| Crystal | Symmetry | System | Theory | Remark | Result |
|---|---|---|---|---|---|
| Cl4I2K2Te | I4/m, no. 87 | - | GGA-PBEsol | - | lowest q = 0 optical phonon frequency ν_opt (minus sign if imaginary) 26.64 1/cm; ⟨ε∞⟩ 3.992; static refractive index n(0) averaged over directions 1.998; birefringence Δn (ne − no) 0.316 |
| Rb2AgHoF6 (rubidium silver holmium fluoride) | P4/mcc, no. 124 | - | mBEEF | - | largest local magnetic moment (spin contribution) 3.815 μ_B |
| Y2RuPt3Si4 (yttrium ruthenium platinum silicide) | P-4m2, no. 115 | - | r²SCAN | - | K0 175 GPa |
| TaMoFe4 intermetallic | P-3m1, no. 164 | - | EAM (force field) | - | lowest q = 0 optical phonon frequency ν_opt (minus sign if imaginary) 94.66 1/cm |
| PbSnS3 (lead tin sulfide) | Pm-3m, no. 221 | at a pressure of 12 GPa | GGA-PBEsol | - | V/N 21.2 Å^3/atom |
| Ag3CuBr8 | R-3m | - | OFR2 | - | reflectance (589 nm) 32.83 %; n at 589 nm 1.054; imaginary part of the refractive index at 589 nm 1.435; n at 193 nm 2.223; imaginary part of the refractive index at 193 nm 0.817 |
| Cd2InO6Sb | R3, no. 146 | +2.25% uniaxial strain parallel to [0001] | GGA-PBEsol | - | V/N 12.7 Å^3/atom |
| MoMn2Al5 intermetallic | I4/mmm, no. 139 | - | optB86b-vdW | - | total magnetic moment per atom 0.54 μ_B/atom |
| RbSeO2F | P21/m | - | HSE | doubtful | directionally averaged hole effective mass (harmonic mean) 3.711 m₀ |
| C5H4N2S2 | P21/m | - | HSE06+D3(BJ) | - | calculated bandgap 1.57 eV |
| Al4GaNP4 | Imm2, no. 44 | -1% uniaxial strain parallel to [001] | GGA-PBEsol | - | conduction-band effective mass 0.19 m₀ |
| DyCu2Sn2 intermetallic | I4/mmm, no. 139 | - | PET-OMat-S (machine-learned potential) | - | lowest q = 0 optical phonon frequency ν_opt (minus sign if imaginary) -29.20 1/cm |
| ClGaS | Amm2, no. 38 | +1.5% equibiaxial strain in (001), other strain components zero | r2SCAN+D3(BJ) | - | directionally averaged hole effective mass (harmonic mean) 1.750 m₀; strain energy per atom 2.371 meV atom⁻¹; ⟨σ∥⟩ (tension positive) 1.130 GPa |
| Pd3CuIn2 | P3m1 | - | optB88-vdW | doubtful | D(E) averaged from about 0.2 eV below to about 0.2 eV above EF 0.403 states/eV per atom |
| alpha-MnO4S | - | -1.2% isotropic strain within the (001) plane | GGA-PBEsol | without LO-TO splitting | ω_max(Γ) 1203 1/cm |
| Co2B | P63/mmc | - | PBEsol+DMFT | - | largest persistent d-electron local moment in the paramagnet 0.415 μ_B; largest instantaneous d-electron local moment 1.478 μ_B; quasiparticle mass renormalization 1.752 |